Simulation summary

zirconium boride Zr3B2 in P4/mbm
functional: r2SCAN+SOC
volume per atom: 15.2 Å3/atom

Ru-Fe-Ni-Al compound Ru2FeNiAl4 in P4mm
functional: mTASK
DOS within ~0.2 eV of EF: 0.416 states/eV per atom
spin polarization P close to the Fermi level: -24.04 %
largest local magnetic moment (spin contribution): 2.537 Bohr magnetons

magnesium nickel oxide MgNi2O5 in Cmcm, ferromagnetic configuration
functional: vdW-DF
remark: doubtful: it includes the strain energy of another functional's geometry
E_f: -1.21 eV/atom

CaCoGe in P4/nmm
functional: DFT-r2SCAN
E_f: -0.41 eV/atom

hafnium zirconium oxide HfZrO4 in Pm
functional: DFT-HSE06
remark: doubtful
hole effective mass (harmonic mean over directions): 2.698 m₀

KClF6 in R-3m
functional: DFT-r2SCAN
E_f: -1.26 eV/atom

GeSn2Zn3O6 in P4mm
functional: rev-vdW-DF2
E_f: -1.26 eV/atom

hafnium zirconium vanadium nitride HfZr2VN4 in Cm, uniaxially strained by -0.75% along [100]
functional: PET-OMat-S (machine-learned potential)
energy difference ΔE with respect to the unstrained lattice: 0.588 meV/atom
tension-positive uniaxial stress: -2.248 GPa

HfSeTe in P2_1/m
functional: optB88-vdW
remark: doubtful: it includes the strain energy of another functional's geometry
E_f: -1.14 eV/atom

Mg2Cd4Se2S3Te in Cm, +1.8% shear strain between [100] and [010]
functional: DFT-PBEsol
electron effective mass m*: 0.12 m₀

Cu2GeSTe2 in Imm2, +2.25% [100]/[010] shear strain
functional: MS-PBEl
DOS within ~0.2 eV of EF: 0.255 states/eV per atom

Ir5GaAl4 in P4/mmm
functional: DFT-HSE06
B0: 256 GPa